First-principles data

TiCo₂Al₂ [I4/mmm] by DFT-PBE (remark: without LO-TO splitting) => top optical phonon 321 cm⁻¹